rutile TiO2 with 2 Al for Ti and 1 O vacancy in 8 formula units, lowest arrangement found, (110) film strained 50% of the way to the lattice of IrO2, space group Cm by DFT-LDA (remark: not checked against measurements) → strain energy with respect to the stress-free structure 38.0 meV per formula unit, mean of the two in-plane principal stresses (tension taken as positive) 6.6 GPa, in-plane strain ε∥ applied via the basal lattice parameter (> 0 for tension) -0.71 %, in-plane strain ε∥ applied via c (> 0 for tension) 3.63 %
perovskite SrTiO3 with 1 Sr replaced by Ba in a supercell of 4 formula units, (111) film biaxially strained by 0%, Pm structure by r²SCAN+rVV10 (remark: not checked against measurements; for one orientation of the dopants) → strain energy with respect to the stress-free structure -0.1 meV per formula unit, mean of the two in-plane principal stresses (tension taken as positive) 0.0 GPa
Y-doped rutile TiO2 with 2 Y replacing Ti and 1 O vacancy per 8 formula units, film orientation: (001), biaxial strain: -2%, space group: C2, configuration: lowest in energy found by DFT-LDA (remark: not checked against measurements; its symmetry isn't settled) → strain energy with respect to the stress-free structure 21.5 meV per formula unit, mean of the two in-plane principal stresses (tension taken as positive) -5.0 GPa
perovskite SrTiO3 with 1 Ti replaced by Zr in a supercell of 4 formula units, (001) epitaxial film at a biaxial misfit strain of -1%, P1 phase by DFT (PBEsol) (remark: not checked against measurements; for one orientation of the dopants; its symmetry isn't settled) → strain energy with respect to the stress-free structure 1.8 meV per formula unit, mean of the two in-plane principal stresses (tension taken as positive) -0.9 GPa